Simulation summary

[r2SCAN meta-GGA] WCo7 (space group No. 187), (0001)-oriented surface: surface energy = 2.35 J/m²
[r2SCAN+rVV10] Bi2GeS4 (space group No. 166), (0001)-oriented surface: surface energy = 0.14 J/m²
[r2SCAN+rVV10] half-Heusler ScRhTe, (331)-oriented surface (remark: may be polar): surface energy = 1.49 J/m²
[r2SCAN meta-GGA] Hf3Zr2Ni2 (space group No. 65), (061)-oriented surface, spin polarization neglected: surface energy = 1.78 J/m²
[r2SCAN meta-GGA] Sc4Os7Ge6 (space group Im-3m), (110) surface: surface energy = 1.85 J/m²
[r2SCAN meta-GGA] MgAlON (space group No. 29), (010)-oriented surface: surface energy = 1.44 J/m²
[r2SCAN meta-GGA] MnZnSb (space group No. 11), (001)-oriented surface: surface energy = 0.51 J/m²
[r2SCAN meta-GGA] Ta2Ni3Ga (space group No. 194), (11-23)-oriented surface: surface energy = 2.57 J/m²
[r2SCAN meta-GGA] Y3Cu (space group No. 62), (110)-oriented surface: surface energy = 1.11 J/m²
[r2SCAN meta-GGA] CdIn2GeN4 (space group No. 121), (001)-oriented surface (remark: may be polar): surface energy = 1.90 J/m²
[r2SCAN meta-GGA] Ca2H3Cl (space group No. 164), (10-12)-oriented surface: surface energy = 0.51 J/m²
[r2SCAN meta-GGA] fluorite-type platinum dialuminide (space group No. 225), (110)-oriented surface: surface energy = 1.50 J/m²